First-principles data

| compound | symmetry | case | measured | method | remark | result |
|---|---|---|---|---|---|---|
| (1 0 0) Ir3Ni2 surface | C2/m | 11.3 Å thick layer | - | SevenNet-l3i5 (machine-learned potential) | - | surface energy 2.55 J/m2 |
| In2SeS | R3m | sheet, 1 layer | - | PBE0@PBE | doubtful | electron affinity 4.00 eV |
| SnSSe | P3m1 | 2D sheet, 1L | - | DFT (LDA) | - | theoretical smallest direct gap 1.320 eV |
| Ta2Nb3CN4 | Cm | neutral V_Nb (next to 2 C and 4 N), 30-site supercell, all Δμ = 0 relative to the elemental phases | - | DFT-PBEsol | - | formation energy 4.08 eV |
| BiSbSeTe2 | R3m | 2D sheet, 2-layer stack | - | PBE+D3(BJ) | - | mean distance to the nearest neighbour 3.013 Å; height between the outermost atoms 17.06 Å; mean spacing of the layers 9.902 Å |
| CaHfNi10 | P6/mmm | - | - | DFT-PBE | - | density of states within about 0.4 eV of the Fermi level 1.090 states/eV per atom; spin polarisation near the Fermi level -27.32 %; largest spin moment on one atom 0.344 μB |
| (1 0 0) NiFe surface | C2/m | 16.4 Å thick layer | - | DFT-PBE | - | density of states within about 0.2 eV of the Fermi level 0.986 states/eV per atom; spin polarisation near the Fermi level -67.93 %; largest spin moment on one atom 2.825 μB |
| Ti2Ta2NbVC6 | Amm2 | - | - | DFT (r2SCAN) | - | lattice constant a 4.388 Å; lattice constant b 4.389 Å; lattice constant c 13.15 Å |
| BaCaMoWO8 | I-4 | - | - | DFT-PBEsol | - | energy of mixing from BaCaW2O8 and BaCaMo2O8 in the I-4 structure -1.118 meV/atom |
| D019 NbCo3 | - | - | NbCo3 (phase not stated): formation enthalpy = -14.1 kcal/mol (298 K) | RPBE | doubtful: it includes the strain energy of another functional's geometry | formation energy -0.15 eV/atom |
| Ba2CaB2O6 | C2/m | - | - | PBE+D3(BJ) | doubtful: it includes the strain energy of another functional's geometry | formation energy -2.94 eV/atom |
| (0 1 0) Pt3Se4Te2 surface | C2/m | 7.7 Å thick layer | - | r2SCAN+rVV10 | - | work function 5.00 eV |
| pyrite-type PdS2 | - | - | PdS2 (Pbca): formation enthalpy = -81.2 kJ/mol, or -0.281 eV/atom (298 K) | DFT-PBE | - | formation energy -0.20 eV/atom |
| (11-20) hexagonal CdTe surface | - | 13.8 Å thick layer | - | PET-OMat-S (machine-learned potential) | - | surface energy 0.16 J/m2 |
| BiSbTe3 | - | Se_Te (next to 2 Bi and 1 Sb) in a sheet, 1 out of 12 | - | HSE06@PBE | doubtful | electron affinity 4.06 eV |
| Ga2SeS | P3m1 | Te substituting for S (site 1 of 2), 1 in 8 | - | PBE+D3(BJ) | - | lattice constant a 3.723 Å; lattice constant c 15.81 Å; mean distance from the doped site to its 3 nearest neighbours 2.625 Å; change in volume per atom 2.679 % |
| CsRbCu2O4 | Amm2 | - | - | SevenNet-0 (machine-learned potential) | - | volume 21.7 Å³/atom |
| (10-10) Ti3CN2 surface | P-3m1 | 7.8 Å thick layer | - | DFT-PBEsol | - | mean distance to the nearest neighbour 1.972 Å; distance between the film's outermost nuclei 6.548 Å; shortest distance between two atoms 1.886 Å |
| Hf3ZrO8 | Amm2 | neutral V_Hf (site 2 of 2), 24-atom simulation cell | - | DFT-PBE | doubtful | net spin moment of the cell 4 μB; largest spin moment on one atom 0.638 μB |
| (11-20) 1H-CaAlSi surface | P-6m2 | 12.6 Å thick layer | - | MACE-MPA-0 (machine-learned potential) | - | surface energy 0.96 J/m2 |
| (1 1 0) NiCu3 surface | Pmmm | 6.2 Å thick layer | - | DFT-PBEsol | doubtful | density of states within about 0.2 eV of the Fermi level 0.521 states/eV per atom |
| (0 1 0) GeSi2N4 surface | P2_1/m | 7.4 Å thick layer | - | WC | doubtful: it includes the strain energy of another functional's geometry | surface energy 2.59 J/m2 |
| NiPtGeSi | Pmn21 | - | - | DFT-PBEsol | - | lattice constant a 3.554 Å; lattice constant b 5.428 Å; lattice constant c 5.863 Å; density 10.41 g/cm³; mean distance to the nearest neighbour 2.369 Å; shortest distance between two atoms 2.333 Å |
| TaWSi4 | C2/m | Zr_Ta, 1 out of 6 | - | DFT-PBE | - | lattice constant a 8.697 Å; lattice constant b 3.262 Å; lattice constant c 6.546 Å; mean distance from the doped site to its 10 nearest neighbours 2.721 Å; change in volume per atom 1.044 % |
| SnSi3 | Fmm2 | (010) surface, 14.5 Å film, hydrogen-capped | - | HSE06@PBE | - | ionization energy 4.65 eV |
| Rb2KNaS6 | Cm | - | - | optB88-vdW | - | mean electron effective mass 0.58 m_e |
| WSTe | P-3m1 | -2.25% biaxial strain in the (0001) plane, indexed on the ordered cell | - | PBE+D3(BJ) | - | lattice constant a 3.246 Å; lattice constant c 13.06 Å |
| (1 0 0) PdNiGe2 surface | Pmn2_1 | 7.0 Å thick layer | - | DFT-PBEsol | - | mean distance to the nearest neighbour 2.362 Å; distance between the film's outermost nuclei 5.131 Å; shortest distance between two atoms 2.284 Å |
| (0 1 0) HfZrO4 surface | Pc | 10.1 Å thick layer | - | BLYP | - | electron affinity 3.47 eV |
| (1 0 1) Ca3Cu2O4Cl2 surface | I4/mmm | 7.6 Å thick layer | - | DFT-PBEsol | doubtful: it includes the strain energy of another functional's geometry | surface energy 1.08 J/m2 |
| Ge3Si | C2/m | +1% biaxial strain in the (11-20) plane | - | DFT (LDA) | - | lattice constant a 6.866 Å; lattice constant b 3.907 Å; lattice constant c 13.07 Å |
| fluorite-type LaH2 | - | - | - | RPBE | - | density of states within about 0.2 eV of the Fermi level 0.314 states/eV per atom; mean Fermi velocity 5.129 10⁵ m/s |